Calculated properties

## La3NiPd (P21/m)
r²SCAN results
electric field gradient Vzz at Ni: 5.87 ×10²¹ V/m²
EFG asymmetry (Ni): 0.40
abs(CQ) for Ni: 23.0 MHz
highest ν_NQR(Ni): 11.8 MHz
electric field gradient Vzz at Pd: -7.67 ×10²¹ V/m²
EFG asymmetry (Pd): 0.04

## Sc6P2N (P21/c)
r²SCAN results
remark: metallic, and in good metals electrons carry most of the heat
B/G: 1.50
longitudinal elastic wave velocity (vl): 7.08 km/s
transverse acoustic velocity: 4.21 km/s
Debye velocity: 4.66 km/s
T_Debye: 528 K
κph,min: 1.2 W m⁻¹ K⁻¹

## La2Mg4RuAg (Amm2)
r²SCAN results
imaginary part of the interband dielectric function at 3 eV: 9.4
imaginary part of the interband dielectric function at 5 eV: 4.4

## Ba4TiAs4 (P42/nmc)
r2SCAN+rVV10 shifted to the HSE06 gap results
theoretical absorption threshold measured from the band-gap energy: 0.12 eV
photon energy at which the direct absorption coefficient reaches 10 μm⁻¹: 1.77 eV
α_dir(589 nm): 19 per μm
maximum theoretical PV efficiency for a 0.5-micrometer-thick absorber (direct absorption only): 29.2 %

## double perovskite La2CuIrO6 (P-1)
r²SCAN results
net magnetic moment μ: 0.20 μB/atom

## V4Rh3Ir intermetallic (Pmc21)
r²SCAN results
average QTAIM atomic volume of V: 9.3 Å³
average QTAIM atomic volume of Rh: 17.0 Å³
average QTAIM atomic volume of Ir: 19.3 Å³

## barium zinc aluminum germanide (BaZnAlGe2) (I-4m2)
r²SCAN results
cell volume per atom: 22.9 Å^3/atom

## rubidium potassium bromide (RbK3Br4) (Cmmm)
r2SCAN+rVV10 results
4p-projected electron count per Rb site in the occupied bands: 6.0
centroid of the occupied Rb 4p PDOS (E_VBM = 0): -8.65 eV
3p-projected electron count per K site in the occupied bands: 6.0
centroid of the occupied K 3p PDOS (E_VBM = 0): -11.46 eV
4p-projected electron count per Br site in the occupied bands: 5.8
centroid of the occupied Br 4p PDOS (E_VBM = 0): -0.47 eV

## lanthanum palladium oxide (La2PdO4) (Cmce)
r2SCAN with spin–orbit coupling results
energy separation of the spin-split valence bands: 0.00 meV
valence-band spin-splitting coefficient α: 0.00 eV Å
spin-splitting energy ΔE (CB): 0.00 meV
k-linear conduction-band spin-splitting coefficient: 0.00 eV Å

## Ba3IrPt intermetallic (R-3m)
r2SCAN+rVV10 results
E_f: -0.49 eV/atom

## ScMgIr2 intermetallic (Fm-3m)
r²SCAN results
L* value: 77
a* coordinate in CIELAB color space: 9
b* (CIELAB color): 4
chroma C*: 10

## NdGeSi (Imma)
r²SCAN results
5d-projected electron count per Nd site in the occupied bands: 2.3
centre of gravity of the occupied Nd 5d states with respect to the Fermi energy: -2.74 eV
4s-projected electron count per Ge site in the occupied bands: 1.4
centre of gravity of the occupied Ge 4s states with respect to the Fermi energy: -8.83 eV
4p-projected electron count per Ge site in the occupied bands: 2.7
centre of gravity of the occupied Ge 4p states with respect to the Fermi energy: -3.60 eV